Simulation summary

Task: estimate the r2SCAN+rVV10 result for the reaction Sn-O + CH3OH → Sn-OCH3 + H-O of one molecule with one Sn-O bond in SnO2 glass (before the molecule arrives at one representative 2.11 Å Sn–O bond, attacked Sn coordinated by 6 O, leaving O by 3 Sn at 104° and 104° to that bond) (remark: a learned potential made the glass).
Answer: QTAIM charge of the attacked Sn center 2.57 e and net Bader charge on the departing O -1.29 e